Calculated properties

| crystal | space group | case | method | remark | result |
|---|---|---|---|---|---|
| Al2O3/Ge(001) | - | Ge atom (bonded to 1 N at 1.92 Å and 3 Ge at 2.46 to 2.60 Å; bonded to the added N; 1.9 Å into the Ge from the interface) at a Ge dangling bond (backed by three Ge) with N in place of the Ge (charge 0; 1.2 Å into the Ge from the interface) in a stack | HSE06 ΔSCF | atoms' shifts narrowly missed their lab check; one small model of the interface | Ge 2p chemical shift relative to the same atom in the absence of the defect 0.56 eV |
| reaction WFCl4(g) + e⁻ → WCl4⁻(g) + F(g) | - | - | CCSD(T)//ωB97X-D3(BJ) | not checked against measurements | thermochemical threshold E_th(0 K) 2.03 eV |
| non-crystalline In-Ga oxide of metal composition In:Ga = 2:1 | - | In atom (bonded to 5 O; 3.22 Å from the defect) at interstitial H (charge -1; as a hydroxyl; nearest metals In at 2.8 Å, In at 2.8 Å, In at 3.0 Å, In at 3.0 Å and In at 3.2 Å) | r²SCAN | such values missed their lab check, which had only other elements; a learned potential made the glass; metals trap two of the electrons, and in HSE06 such forms are almost never as stable as charge +1; includes a lasting rearrangement of the glass | ¹¹⁵In quadrupolar coupling constant C_Q -283 MHz; electric field gradient asymmetry parameter 0.89 |
| P21/c ZrO2 with 6.25% of the cations replaced by Zn and 6.25% by Mo | - | no applied stress, one SQS realization with cell contents Zr28Zn2Mo2O64 | HSE06 | - | average clamped static dielectric constant 22.0; smallest principal static relative permittivity, strain-clamped 17.6; intermediate principal static dielectric constant at constant strain 23.4; largest principal static ε_r at constant strain 25.0 |
| ordered Hf0.5Zr0.5O2 | Pc, monoclinic | Ta-H pair (Ta_Hf–H_i), net spin moment: 0 μB for charge -2, 1 μB for charge -3 | r²SCAN | from an extrapolated curve; such barriers missed their lab check, and real ones can be far lower | Marcus electron-capture barrier, q = -2 0.11 eV |
| non-crystalline In-Ga oxide of metal composition In:Ga = 1:2 | - | O atom (bonded to 1 In and 2 Ga at 1.82 to 2.15 Å), sample 4, generated by quenching, no defect introduced | HSE06 on r2SCAN geometries | such values missed their lab check; a learned potential made the glass | nuclear quadrupole coupling constant C_Q of ¹⁷O 5.13 MHz |
| tetragonal titanium dioxide | I41/amd, tetragonal | anatase, tension in the [001] direction, remaining stresses allowed to relax | r²SCAN | not checked against measurements; in r2SCAN an instability sets in before the peak | engineering strain corresponding to the ideal tensile strength 22.5 % |
| a single Mg adatom on Si(111), with one F on each top Si atom | - | - | transition-state theory on rev-vdW-DF2 with r2SCAN+rVV10's prefactor | the same calculation in r2SCAN+rVV10 missed its lab check on barriers; an idealized termination | surface-diffusion hop rate per path, lowest-barrier direction, 25 °C 1.5e+09 s⁻¹; surface-diffusion hop rate per path, lowest-barrier direction, 100 °C 7.3e+09 s⁻¹; surface-diffusion hop rate per path, lowest-barrier direction, 250 °C 4.6e+10 s⁻¹; surface-diffusion hop rate per path, lowest-barrier direction, 400 °C 1.3e+11 s⁻¹ |
| one adsorbed Ta atom on the bare (100) surface of ZrN | - | unreacted with the surface | r2SCAN+rVV10 | this method missed its lab check | energy required to remove the adatom from the surface to vacuum as a free atom 4.81 eV |
| α-cristobalite SiO2(101) with 4.9 single silanols per nm² | - | loss peak (mostly the antisymmetric Si-O stretch of O bonded to two Si) in the infrared difference spectrum (after less before, reacting groups only, field normal to the surface, 20 cm-1 line width) of the step O-SiMe3* + SiH2(NEt2)2 → O-SiH2(NEt2)* + SiMe3(NEt2) (earlier: SiMe3(NMe2) binds at O-H and loses NMe2 as HNMe2), 1.6 nm² cell | r2SCAN+rVV10 | not checked against measurements; the product may have lower forms | equivalent single-line IR intensity of the bleach (peak-height basis, per cell) 310 km/mol |
| fluorinated α-Al2O3(0001), with 5.1 terminal F and 5.1 bridging F per nm² | - | recoil ejection of AlF from the surface, kick along the outward normal to the group AlF as a whole with ligands that it shared with its neighbours, which has 5 Al-O and 2 F-Al bonds to the surface and whose Al lies 3.24 Å below the highest atom, 1.37 nm² cell at 0 K | r²SCAN | on a coarse k-mesh that may miss the band edges | calculated slab E_g before the momentum kick 6.56 eV |
| a-Si3N4 surface (4.3 NH2 nm⁻², 4.3 NH nm⁻²) | - | band of the N-H stretch of NH bonded to two Si (one mode per cell) at the reacting site before the step N-H* + Hf(NMe2)4 → N-Hf(NMe2)3* + HNMe2, cell area 1.2 nm² | GGA-PBEsol | not checked against measurements; one small patch, and a learned potential made the glass | IR band intensity per simulation cell (electric field along the surface normal) 4.0 km/mol |
| gaseous WH2F2 | - | name: difluorodihydridotungsten | G0W0@ωB97X-D3(BJ)//ωB97X-D3(BJ) | not checked against measurements; a ground state's spin is unsure | binding energy of occupied level 7 counted down from the HOMO, degenerate levels counted once 15.4 eV; binding energy of occupied level 8 counted down from the HOMO, degenerate levels counted once 15.7 eV; binding energy of occupied level 9 counted down from the HOMO, degenerate levels counted once 16.1 eV; binding energy of occupied level 10 counted down from the HOMO, degenerate levels counted once 16.5 eV; binding energy of occupied level 11 counted down from the HOMO, degenerate levels counted once 16.9 eV; binding energy of occupied level 12 counted down from the HOMO, degenerate levels counted once 36.5 eV |
| zinc-doped InAlP2 (P-4m2) containing 6.8×10²⁰ cm⁻³ of substitutional Zn_Al (6.25% of that sublattice) | - | non-SOC calculation, ordered alloy host at its undoped r2SCAN lattice constants, periodic neutral impurity array | LAK on r2SCAN geometries | not checked against measurements | shift of the valence band maximum on doping, referenced to the host atomic cores 0.086 eV; fraction of spectral weight preserved at the valence band edge 96 %; Zn contribution to the valence band maximum 1.7 %; ΔE_C on doping (host-core aligned) 0.066 eV; Bloch character retained by the conduction band edge 99 %; proportion of the CBM wavefunction residing on Zn 0.8 % |
| 3C-gallium phosphide | - | S-vacancy pair (S_P–V_Ga), charge 0, spin 1, about C3v symmetry, nucleus: S with 3 Ga at 2.35 Å, part of the defect, 3.81 Å from the atom with the most spin | HSE06 | - | ³³S NQCC 17.2 MHz; asymmetry parameter η 0.00; Voronoi spin population of the atom 0.008 electrons; s contribution to the site's PAW-sphere spin magnetisation -0.001 electrons; p contribution to the site's PAW-sphere spin magnetisation 0.003 electrons |
| reaction MoH2(Cp)* → MoH(Cp)* + H* on Mo/Si-terminated tetragonal MoSi2(110) | - | - | RPBE//rev-vdW-DF2 | this method puts whole depositions too far uphill | Δ_rE for separately adsorbed species -0.13 eV |
| hydroxylated wz-ZnO(0001) (5.6 μ-OH nm⁻²) | - | Zr atom (in C9H17N2Zr; bonded to 2 N and 5 C, and to 2 O of the surface) of the adsorbed product of the step O-H* + ZrCp(NMe2)3 → O-Zr(C5H5)(NMe2)2* + HNMe2, areal coverage of 0.92 per square nanometer | PBEsol ΔSCF on r2SCAN+rVV10 geometries | its lab check passed, but had no case like this; the slab has an unscreened polarization field; the slab's own field lowers the top's lines by roughly 0.2 eV against the substrate's; its calibration, in a metal, may not carry over; the product may have lower forms; less sure for a transition metal in a compound | Zr 3d5/2 core-level binding energy (CLBE, from the surface's pre-adsorption vacuum level, aligned to one measured peak) 183.62 eV |
| wurtzite aluminum nitride | - | Zn on the Al site (Zn_Al), charge +1, spin 1, about Cs symmetry, nucleus: Al with 4 N at 1.87 to 1.93 Å, 1.93 Å from the atom with the most spin | r2SCAN on HSE06 geometries | the isotropic part lacks core polarization | a_iso(²⁷Al) -9.31 MHz; ²⁷Al anisotropic hyperfine constant b (A∥ = a + 2b) 0.65 MHz |
| Ga dangling bond (backed by two As and one O) with Mg in place of the Ga near the interface of Al2O3 on cation-terminated In0.5Ga0.5As(001) | - | In0.5Ga0.5As side, 0.4 Å from interface 1, i.e. the upper (001) face of In0.5Ga0.5As with cation termination meeting Al2O3 | HISS | one site in one model; shallow levels aren't counted | defect charge q stable over the whole In0.5Ga0.5As bandgap 0.00 e |
| Pca2₁ Hf0.5Zr0.5O2 with 6.25% Ba on cation sites, compensated by vacancies on 3.12% of O sites | - | (001) film under 0% biaxial strain, one quasirandom Hf15Zr15Ba2O62 supercell, lowest of the unconstrained polarization-reversal paths found, 32 f.u. reversed | HSE06 on r2SCAN+rVV10 geometries | - | calculated energy gap (at the transition state) 5.45 eV |
| orthorhombic lead zirconate | - | Se on the O site (Se_O), on the 4f site with 2 Zr neighbours (mean 2.05 Å), in the growth regime that minimises its formation energy, with Se and O at -0.32 and -1.47 eV relative to their elemental references | r2SCAN with HSE06 band edges | a lower state may be missing; not checked against measurements | formation energy (charge -3, Fermi level at VBM) 13.97 eV; formation energy (charge -4, Fermi level at VBM) 17.54 eV; formation energy (E_F = E_g/2) 2.98 eV |
| Ir_1 on Au(100) | - | - | GGA-PBEsol | the same calculation in r2SCAN+rVV10 missed its lab check on barriers; the adatom is metastable, as it's lower once it enters or rearranges the surface; functionals disagree on its spin | adatom migration barrier for hopping in the most favourable direction 1.669 eV; energy barrier for the exchange mechanism with a surface atom 0.155 eV |
| GaF3(01-12) at its fivefold site | - | ligand transfer F* + SiHCl(CH3)2 → H* + SiFCl(CH3)2, which hands H to a top Ga atom (originally bonded to 5 F), 2.01 nm² cell | r2SCAN+rVV10 | not checked against measurements | reactant adsorption energy before reaction (negative means binding) -1.21 eV; energy change of reaction, separated reactants to products after desorption -0.10 eV; energy of the adsorbed products relative to the separated reactants, before desorption -1.00 eV; desorption energy of the gaseous reaction product 0.89 eV |
| atomic N adsorbed on hydroxylated monoclinic ZrO2(-111), with 2.3 terminal OH, 2.3 bridging OH and 2.3 H2O per nm² | - | surface concentration 0.75E14 cm-2 | HSE06-D3//r2SCAN+rVV10 | not checked against measurements; at best metastable, as a reacted form is lower in r2SCAN+rVV10; a bond of the surface opens | adsorption energy (negative if bound) -1.58 eV; binding energy relative to ½ N2 (negative = more stable than ½ N2) 3.33 eV |
| non-crystalline Ga-Zn oxide of metal composition Ga:Zn = 2:1 | - | O atom (bonded to 3 Ga; 2.66 Å from the defect) at an O vacancy holding one H (charge +1; as H on metal; the missing O was bonded to 2 Ga and 1 Zn; nearest metals Ga at 2.1 Å, Zn at 2.4 Å, Ga at 2.5 Å, Ga at 2.6 Å and Zn at 3.2 Å) | r²SCAN | not checked against measurements; a learned potential made the glass; without the cell's charged background, about 0.2 eV higher per unit of positive charge; with the core hole its sign may differ | initial-state ΔBE(O 1s) vs. the O mean in the defect-free film 0.94 eV; change in the atom's initial-state O 1s binding energy on introducing the defect 0.48 eV |
| reaction Cu(hfac)(cod)(g) + 11/6 [AlH(CH3)2]3(g) → CuAl2(s) + AlH2(hfac)(g) + 5/2 Al(CH3)3(g) + cod(g) + 7/2 CH4(g) | - | cod: 1,5-cyclooctadiene, hfac: hexafluoroacetylacetonate | optB88-vdW//rev-vdW-DF2 | this method missed its lab check, putting depositions too far uphill | ΔE_el for the reaction -0.99 eV; Gibbs free energy of reaction at 200 °C and 1 bar partial pressure of each gas -4.26 eV; Gibbs free energy of reaction at 300 °C and 1 bar partial pressure of each gas -4.94 eV; Gibbs free energy of reaction at 400 °C and 1 bar partial pressure of each gas -5.59 eV |
| SiI2N(C(CH3)(NCH(CH3)2))(CH(CH3)2) adsorbed at the CoSi2(110) facet with mixed cobalt and silicon termination | - | - | r2SCAN+rVV10//rev-vdW-DF2 | the same calculation in rev-vdW-DF2 missed its lab check | formation energy relative to CH4(g), NH3(g), SiH4(g), HI(g) and H2(g) 3.35 eV |
| orthorhombic hafnium oxide | Pca21, orthorhombic | C-H pair (C_O–H_i), charge 0, spin 1/2, on the O site with 3 Hf at a mean 2.10 Å, about C1 symmetry, nucleus: O with 4 Hf at 2.14 to 2.28 Å and 1 H at 2.34 Å, 2.73 Å from the atom with the most spin | HSE06 | this charge is never the stable one; the electron may be partly the host's own | smallest-magnitude principal value of the ¹⁷O hyperfine tensor -4.85 MHz; principal component of A(¹⁷O) with the second-largest magnitude -4.96 MHz; largest-magnitude principal value of the ¹⁷O hyperfine tensor -15.0 MHz; A_iso^core(¹⁷O) 2.43 MHz |
| tetragonal Al3Ru2 | I4/mmm, tetragonal | Ag on the Ru site (Ag_Ru), Δμ_i ≤ 0 and vacancy E_f ≥ 0 as the only bounds on the rich limits, no limits from other compounds | PBEsol on r2SCAN geometries | not checked against measurements | solution energy of Ag under Ru-rich conditions, relative to bulk Ag 1.27 eV; solution energy of Ag under Al-rich conditions, relative to bulk Ag -0.40 eV |
| Ti substituting for Mo at the coincidence interface of tetragonal MoSi2(110) with β-Si3N4(0001) | - | substituting for Mo 1.1 Å from the interface plane, one solute atom per 0.53 nm², matched at 3:1 surface cells, rotated by 29.9°, Si3N4 strained by 3.1% and 2.8% | r²SCAN | not checked against measurements; an idealized interface, with no sites tried inside the Si3N4 | E_seg relative to a substitutional site in bulk MoSi2 (negative if bound) 0.01 eV |
| cubic hafnium carbide | Fm-3m, cubic | Nb diffusing interstitially | r²SCAN | not checked against measurements | activation energy for migration in three dimensions 1.54 eV; transition-state solution energy of Nb, highest saddle, vs. elemental bulk Nb 11.20 eV |
| dissociative step Si2Cl6* → 2 SiCl3* on the Si-terminated Mo3Si(110) slab precovered to 5.9 Br nm⁻² | - | surface cell area 1.35 nm² | optB88-vdW//rev-vdW-DF2 | the same calculation in rev-vdW-DF2 missed its lab check on clean surfaces' barriers; the layer rearranges into a higher form than its reference, and a lower one may exist; a lower path may have been missed; further bonds break past the saddle | transition-state energy relative to the adsorbed reactant 2.36 eV; E_TS relative to the gas-phase reactant 1.77 eV |